Computed values

## DyMg₃ [P6₃/mmc]
DFT-PBE results
density ρ: 3.90 g/cc
formation energy with respect to competing phases: 7 meV/atom
DOS at the Fermi level: 0.84 per eV per atom

## Ca₄I₅Sb [Cmmm]
r2SCAN+D3 results
density ρ: 4.04 g/cc